Calculated properties

We ran r²SCAN on Cd3Hg2Se5 (R3m) (-0.5% biaxial strain in the (10-10) plane) and found that its lattice parameter c is 52.92 Å, its theoretical density is 6.489 g/cm^3, its average nearest-neighbor distance ⟨d_NN⟩ is 2.657 Å, its minimum distance from Hg to its nearest neighbors is 2.669 Å, its maximum first-shell bond length around mercury is 2.672 Å and its out-of-plane strain ε_⊥ for the (10-10) orientation is 0.556 %.

When magnesium tin nitride (I-42d) (uniaxial strain ε = -1% along [100]) is calculated with r²SCAN, the lattice parameter c is 9.609 Å, the theoretical density is 5.106 g/cm^3, the average nearest-neighbor distance ⟨d_NN⟩ is 2.079 Å, the minimum distance from N to its nearest neighbors is 2.075 Å, the maximum first-shell bond length around nitrogen is 2.091 Å and the avg. transverse strain ε_T is 0.380 %.

When CdSiF6 (R-3) (biaxially strained by +1% in the (10-10) plane) is calculated with HSE, the lattice parameter c is 13.71 Å, the theoretical density is 3.879 g/cm^3, the average nearest-neighbor distance ⟨d_NN⟩ is 1.760 Å, the minimum distance from F to its nearest neighbors is 1.691 Å, the maximum first-shell bond length around fluorine is 1.692 Å and the out-of-plane strain ε_⊥ for the (10-10) orientation is -0.502 %.

When Pb4S2SeTe (P4mm) (uniaxial strain ε = +3% along [100]) is calculated with HSE, the lattice parameter c is 12.50 Å, the theoretical density is 7.571 g/cm^3, the average nearest-neighbor distance ⟨d_NN⟩ is 2.904 Å, the minimum distance from S to its nearest neighbors is 2.791 Å, the maximum first-shell bond length around sulfur is 3.145 Å and the avg. transverse strain ε_T is -1.017 %.

When NaLiHgF6 (P312) is calculated with r²SCAN (remark: doubtful: two programs disagree under PBEsol), the lattice parameter c is 4.817 Å.

When MgZn4S3Se2 (R3m) (uniaxial strain ε = +1.2% along [1-100]) is calculated with GGA-PBEsol, the lattice parameter c is 47.85 Å, the theoretical density is 4.228 g/cm^3, the average nearest-neighbor distance ⟨d_NN⟩ is 2.369 Å, the minimum distance from Mg to its nearest neighbors is 2.414 Å, the maximum first-shell bond length around magnesium is 2.454 Å and the avg. transverse strain ε_T is -0.363 %.

We ran r²SCAN on PbSi3C3Sn (Pm) (remark: doubtful: two programs disagree under PBEsol) and found that its lattice parameter c is 6.459 Å, its lattice angle β of the conventional cell is 90.69 ° and its mean Pb-site bond distance (CN = 4) is 2.677 Å.

We ran r²SCAN on AgCuHgGeSe4 (I-4) (biaxially strained by -1% in the (100) plane) and found that its lattice parameter c is 11.22 Å, its theoretical density is 6.403 g/cm^3, its average nearest-neighbor distance ⟨d_NN⟩ is 2.460 Å, its minimum distance from Ag to its nearest neighbors is 2.618 Å, its maximum first-shell bond length around silver is 2.623 Å and its out-of-plane strain ε_⊥ for the (100) orientation is 1.359 %.

We ran GGA-PBEsol on ordered AlAs0.5Sb0.5 (P3m1) (biaxially strained by -1.2% in the (10-10) plane) and found that its lattice parameter c is 6.806 Å, its theoretical density is 4.064 g/cm^3, its average nearest-neighbor distance ⟨d_NN⟩ is 2.504 Å, its minimum distance from Sb to its nearest neighbors is 2.600 Å, its maximum first-shell bond length around antimony is 2.647 Å and its out-of-plane strain ε_⊥ for the (10-10) orientation is 0.837 %.

When CsLi2BiBr6 (R-3) (biaxially strained by +0.5% in the (10-10) plane) is calculated with r²SCAN, the lattice parameter c is 26.43 Å, the theoretical density is 3.686 g/cm^3, the average nearest-neighbor distance ⟨d_NN⟩ is 2.850 Å, the minimum distance from Br to its nearest neighbors is 2.742 Å, the maximum first-shell bond length around bromine is 2.873 Å and the out-of-plane strain ε_⊥ for the (10-10) orientation is -0.271 %.

When VPbO2 (R-3m) (-2% uniaxial strain along [11-20]) is calculated with GGA-PBEsol, the lattice parameter c is 20.72 Å, the theoretical density is 8.502 g/cm^3, the average nearest-neighbor distance ⟨d_NN⟩ is 2.133 Å, the minimum distance from Pb to its nearest neighbors is 2.492 Å, the maximum first-shell bond length around lead is 2.492 Å and the avg. transverse strain ε_T is 0.768 %.

When CaCdBr2 (R-3m) is calculated with r²SCAN (remark: doubtful: two programs disagree under PBEsol), the lattice parameter c is 33.29 Å.